Computed values

Formula & Functional & Remark & DC dielectric constant \\
\hline
Sn–In–Si–Ga–O glass (19.6 at.% Sn, 7 at.% In, 5.3 at.% Si, 3.2 at.% Ga and 65 at.% O) & r2SCAN meta-GGA & a learned potential made the glass & 13.1 \\
amorphous Sn67Ga19Zn14 oxide & r2SCAN meta-GGA & a learned potential made the glass & 14.4 \\
amorphous Si65Al35 oxynitride with 24% N & r2SCAN meta-GGA & a learned potential made the glass & 6.65 \\
Zn–Sn–In–O glass (17.8 at.% Zn, 15 at.% Sn, 7.7 at.% In and 59.4 at.% O) & r2SCAN meta-GGA & a learned potential made the glass & 15.3 \\